DFT results

* amorphous phase of In-Ga-Zn-O with 1:3:6 cation stoichiometry, O atom (bonded to 4 Zn; 2.51 Å from the defect) at interstitial H (charge +1; as a hydroxyl; nearest metals Ga at 2.2 Å, Zn at 2.3 Å, Zn at 2.3 Å, Zn at 2.7 Å and Zn at 2.8 Å): r2SCAN (remark: such values missed their lab check; a learned potential made the glass; includes a lasting rearrangement of the glass) ¹⁷O C_Q 1.41 MHz, η (EFG) 0.58
* β-Ga2O3 (C2/m), Be on Ga's site next to Ti on Ga's site, charge 0, at a 4-fold site of Ga and a 6-fold site of Ga, C1 symmetry, atom: the defect's Be, with 4 O as neighbours: r2SCAN ωE (stiffest axis, all other atoms clamped) 726 1/cm, middle principal Einstein frequency of the atom with the rest of the lattice held fixed 604 1/cm, Einstein wavenumber along the softest principal axis (all other atoms fixed) 401 1/cm